MACE-MPA-0 (machine-learned potential) predicts that Sc2GaAlO6 [R3, No. 146] (under biaxial strain of +3% in the (0001) plane) has a volume per atom of 11 Å3/atom.
TPSS gives Hf3Zr2CN4 [R3m, No. 160] (remark: doubtful) a DOS within ~0.2 eV of EF of 0.314 states/eV per atom.
vdW-DF-C09 predicts that LiSiNO [Pca21] (-2.4% uniaxial strain along [010]) has a mh* (harmonic average over directions) of 2.071 mₑ, an E_strained − E_unstrained of 2.774 meV/atom and an applied uniaxial stress (σ > 0 for tension) of -3.734 GPa.
GGA-PBE predicts that MgMnZnN3 [Cc] (spins ferromagnetic) has a net spin moment of 0.3 μ_B/atom.
optB88-vdW predicts that calcium silicon nitride (CaSiN2) [P-6m2, No. 187] (remark: doubtful: it includes the strain energy of another functional's geometry) has a heat of formation of 0.6 eV/atom.
PET-OMat-S (machine-learned potential) gives CuPt-ordered Ga2PAs a volume per atom of 22 Å3/atom.
GFN1-xTB (tight binding) predicts that SiGe [I-4m2, No. 119] has a volume per atom of 18 Å3/atom.
PBE+D3(BJ) gives nickel hexathiohypodiphosphate (NiPS3) [C2/m, No. 12] (under uniaxial strain of -0.5% in the [100] direction) a net spin moment of 0.0 μ_B/atom.
GGA-PBE predicts that EuBaHfTiO6 [F-43m, No. 216] has a heat of formation of -3.2 eV/atom.
GGA-PBEsol gives alpha-KHF2 [I4/mcm] a calculated energy band gap of 7.1 eV.
DFT-LDA gives α-trigermanium tetranitride a volume per atom of 12 Å3/atom.
GGA-PBEsol predicts that PtFe3SiS2 [R-3m, No. 166] (fixed PtCo3SiS2 cell) has a mean NN distance of 2.281 Å and a ⟨dNN⟩ (Fe site, 2-fold coordination) of 2.180 Å.
PBE+D3(BJ) gives In3AlPAs3 [R3m, No. 160] (+1.5% biaxial strain in (0001), no Poisson relaxation) an electron band mass of 0.03 mₑ.
RPBE gives Al2SbAs [P-4m2] a volume per atom of 27 Å3/atom.
r²SCAN gives rocksalt indium monoarsenide [Fm-3m, No. 225] a bulk modulus B of 72 GPa. Experimentally, it has a bulk modulus of 40.6 GPa (6-coordinate, high-pressure phase).
r²SCAN predicts that wurtzite H4NF (remark: doubtful) has a mh* (harmonic average over directions) of 7.235 mₑ.
DFT-LDA gives MoSSe [P-6m2, No. 187] (at 3 GPa) a volume per atom of 17 Å3/atom.
PET-OMat-S (machine-learned potential) gives Ni4SiPd3 [Pm, No. 6] a bulk modulus B of 178 GPa.
GGA-PBE predicts that KLaSn2Se6 [P4/mmm, No. 123] has a DOS within ~0.2 eV of EF of 0.292 states/eV per atom.
MACE-MPA-0 (machine-learned potential) gives HfSn2PtSe8 [C2/m, No. 12] a heat of formation of -0.6 eV/atom.
rev-vdW-DF2 gives Sn5MgS6 [P4mm, No. 99] a volume per atom of 25 Å3/atom.
PET-OMat-S (machine-learned potential) gives lanthanum monoxide (LaO) [Fm-3m, No. 225] a polycrystalline shear modulus in the Voigt-Reuss-Hill approximation of 49.38 GPa, an aggregate Young's modulus Y (VRH) of 130.3 GPa, an elastic stiffness coefficient c11 of 232.5 GPa, an elastic stiffness coefficient c12 of 63.95 GPa and an elastic stiffness coefficient c44 of 33.99 GPa.
GGA-PBEsol gives a sheet of TiSSe a work function Φ of 5.6 eV.
r²SCAN gives cubic perovskite CaHfO3 [Pm-3m] an electron band mass of 0.52 mₑ.
GGA-PBE predicts that SrPbTi2O6 [P4/mmm] (remark: doubtful) has an electron band mass of 0.65 mₑ.
GGA-PBEsol gives InGaAlAs3 [Cm, No. 8] (Cm site ordering, fraction of unlike pairs = 57%) an electron band mass of 0.05 mₑ.
PET-OMat-S+D3(BJ) (machine-learned potential) predicts that HfSSe [P3m1] has a polycrystalline shear modulus in the Voigt-Reuss-Hill approximation of 28.64 GPa, an aggregate Young's modulus Y (VRH) of 69.60 GPa, an elastic stiffness coefficient c11 of 130.0 GPa, an elastic stiffness coefficient c12 of 27.97 GPa, an elastic stiffness coefficient c13 of 10.96 GPa and an elastic stiffness coefficient c33 of 50.27 GPa.
GGA-PBEsol predicts that Ba2BiTaO6 [R-3, No. 148] has a volume per atom of 16 Å3/atom.
r²SCAN gives SrSbO3 [Pm-3m, No. 221] a DOS within ~0.2 eV of EF of 0.131 states/eV per atom.
RPBE predicts that a nanosheet of Bi3SbSe2Te4 has a calculated energy band gap of 1.0 eV.
GGA-PBEsol predicts that cotunnite-type barium dihydride has a calculated energy band gap of 2.5 eV.
GGA-PBE gives AgLi7O4 [Cm, No. 8] (fixed NaLi7O4 cell) a calculated minimum direct energy gap of 2.254 eV.